Computed values

Task: estimate the PBE result for InAl$_{3}$N$_{4}$ (P3m1, no. 156) (in the unit cell of GaAl$_{3}$N$_{4}$).
Answer: mean nearest-neighbour (NN) spacing 1.872 angstrom and average of the 4 shortest interatomic distances from the In site 2.061 angstrom

Q: What does PBEsol give for HfMo$_{2}$Cr (P2/m, no. 10) ([010], [100] shear strain component = +2.25%)?
A: The mean nearest-neighbour (NN) spacing is 2.634 angstrom, the min. Mo–1NN distance is 2.613 angstrom and the longest Mo–neighbour distance in the first coordination sphere is 3.289 angstrom.

Task: estimate the PBEsol result for Li$_{3}$Ag$_{3}$PAs (P3m1, no. 156) (uniaxial strain ∥ [0001]: +1%, transverse dimensions constant).
Answer: mean nearest-neighbour (NN) spacing 2.583 angstrom, min. Ag–1NN distance 2.536 angstrom and longest Ag–neighbour distance in the first coordination sphere 2.954 angstrom

Q: What does PBE give for CaMgRb$_{2}$F$_{6}$ (Fm$\bar{3}$m, no. 225) (uniaxial strain ∥ [001]: +1%, transverse dimensions constant)?
A: The mean nearest-neighbour (NN) spacing is 2.268 angstrom, the min. F–1NN distance is 2.037 angstrom and the longest F–neighbour distance in the first coordination sphere is 2.291 angstrom.

Q: What does PBE give for WAlN (P4/nmm, no. 129) (in the unit cell of TaAlN)?
A: The mean nearest-neighbour (NN) spacing is 2.378 angstrom and the average of the 5 shortest interatomic distances from the W site is 2.192 angstrom.

Task: estimate the PBEsol result for In$_{3}$AuSn (Cm, no. 8) (in the unit cell of In$_{3}$CuSn).
Answer: mean nearest-neighbour (NN) spacing 2.909 angstrom and average of the 6 shortest interatomic distances from the Au site 2.814 angstrom

Q: What does PBEsol give for Ca$_{2}$Zr$_{2}$Ni$_{3}$O$_{8}$ (I4/mmm, no. 139) (in the unit cell of Sr$_{2}$Zr$_{2}$Ni$_{3}$O$_{8}$)?
A: The mean nearest-neighbour (NN) spacing is 2.016 angstrom and the average of the 4 shortest interatomic distances from the Ca site is 2.174 angstrom.

Task: estimate the PBE result for orthorhombic La$_{2}$TiO$_{5}$ (uniaxial strain ∥ [100]: -3%, transverse dimensions constant).
Answer: mean nearest-neighbour (NN) spacing 2.070 angstrom, min. La–1NN distance 2.376 angstrom and longest La–neighbour distance in the first coordination sphere 2.587 angstrom

Q: What does PBE give for a nanosheet of BiVBr$_{6}$ (+3% uniaxial strain along the shortest lattice vector, other dimensions fixed)?
A: The mean nearest-neighbour (NN) spacing is 2.606 angstrom, the z$_{max}$ − z$_{min}$ of the atomic positions is 3.025 angstrom, the min. Bi–1NN distance is 2.884 angstrom and the longest Bi–neighbour distance in the first coordination sphere is 2.907 angstrom.

Q: What does PBE give for InGa$_{2}$N$_{3}$ (Cm, no. 8) (biaxially strained by +2% in the (100) plane, cell otherwise fixed)?
A: The mean nearest-neighbour (NN) spacing is 2.026 angstrom, the min. N–1NN distance is 1.976 angstrom and the longest N–neighbour distance in the first coordination sphere is 2.241 angstrom.

Q: What does LDA give for aluminum phosphide (P6$_{3}$mc, no. 186) (in the unit cell of AlAs)?
A: The mean nearest-neighbour (NN) spacing is 2.436 angstrom and the average of the 4 shortest interatomic distances from the P site is 2.440 angstrom.

Task: estimate the PBE result for monoclinic GaAlO$_{3}$ (uniaxial strain ∥ [010]: +3%, transverse dimensions constant).
Answer: mean nearest-neighbour (NN) spacing 1.833 angstrom, min. Ga–1NN distance 1.977 angstrom and longest Ga–neighbour distance in the first coordination sphere 2.140 angstrom

Task: estimate the r2SCAN result for In$_{2}$PSb (P3m1, no. 156) (in the unit cell of In$_{2}$AsSb).
Answer: mean nearest-neighbour (NN) spacing 2.675 angstrom and average of the 4 shortest interatomic distances from the P site 2.671 angstrom

Task: estimate the r2SCAN+D3(BJ) result for arsenolite (As2O3) (Fd-3m) (remark: doubtful: two programs disagree under rev-vdW-DF2).
Answer: mean nearest-neighbour (NN) spacing 1.805 angstrom, lattice parameter a 10.91 angstrom and average of the 3 shortest interatomic distances from the As site 1.805 angstrom
Experiment gives As2O3 (Fd-3m) a = 11.07 Å (cubic).

Task: estimate the PBEsol result for a nanosheet of WMoS$_{4}$ (isotropic in-plane strain of +1.5%).
Answer: mean nearest-neighbour (NN) spacing 2.403 angstrom, z$_{max}$ − z$_{min}$ of the atomic positions 3.094 angstrom, min. Mo–1NN distance 2.404 angstrom and longest Mo–neighbour distance in the first coordination sphere 2.410 angstrom

Q: What does LDA give for a sheet of MoTe2 (+4% biaxial strain in its plane)?
A: The mean nearest-neighbour (NN) spacing is 2.708 angstrom, the z$_{max}$ − z$_{min}$ of the atomic positions is 3.482 angstrom, the min. Te–1NN distance is 2.708 angstrom and the longest Te–neighbour distance in the first coordination sphere is 2.708 angstrom.

Q: What does PBE give for CoNi$_{4}$Si$_{10}$ (I4/mmm, no. 139) (biaxially strained by +2% in the (001) plane, cell otherwise fixed)?
A: The mean nearest-neighbour (NN) spacing is 2.365 angstrom, the min. Si–1NN distance is 2.358 angstrom and the longest Si–neighbour distance in the first coordination sphere is 2.766 angstrom.

Q: What does PBEsol give for delafossite CuYO$_{2}$ (R$\bar{3}$m, no. 166) ([0001], [1$\bar{1}$00] shear strain component = +4.5%)?
A: The mean nearest-neighbour (NN) spacing is 1.923 angstrom, the min. Y–1NN distance is 2.268 angstrom and the longest Y–neighbour distance in the first coordination sphere is 2.269 angstrom.

Q: What does PBE give for YZn (Pm$\bar{3}$m, no. 221) (in the unit cell of LaZn)?
A: The mean nearest-neighbour (NN) spacing is 3.259 angstrom and the average of the 8 shortest interatomic distances from the Y site is 3.259 angstrom.

Task: estimate the PBE result for ZrAu$_{4}$ (Pnma, no. 62) ([100], [010] shear strain component = +3.38%).
Answer: mean nearest-neighbour (NN) spacing 2.872 angstrom, min. Au–1NN distance 2.838 angstrom and longest Au–neighbour distance in the first coordination sphere 3.067 angstrom

Q: What does PBEsol give for magnesium arsenide (Pn$\bar{3}$m, no. 224) (in the unit cell of Mg$_{3}$P$_{2}$)?
A: The mean nearest-neighbour (NN) spacing is 2.590 angstrom and the average of the 6 shortest interatomic distances from the As site is 2.590 angstrom.

Task: estimate the PBE result for Ge2Si3C5 (P3m1) (+3% biaxial strain in the (0001) plane, other dimensions held).
Answer: mean nearest-neighbour (NN) spacing 1.944 angstrom, min. Ge–1NN distance 1.995 angstrom and longest Ge–neighbour distance in the first coordination sphere 2.024 angstrom

Q: What does PBE give for Fe$_{3}$PbSn (R$\bar{3}$m, no. 166) ([0001], [1$\bar{1}$00] shear strain component = +1.8%)?
A: The mean nearest-neighbour (NN) spacing is 2.614 angstrom, the min. Fe–1NN distance is 2.519 angstrom and the longest Fe–neighbour distance in the first coordination sphere is 2.888 angstrom.

Task: estimate the PBE result for a nanosheet of molybdenum disulfide.
Answer: mean nearest-neighbour (NN) spacing 2.418 angstrom, z$_{max}$ − z$_{min}$ of the atomic positions 3.466 angstrom, lattice parameter a 3.178 angstrom, b-axis lattice constant 5.722 angstrom and average of the 3 shortest interatomic distances from the S site 2.444 angstrom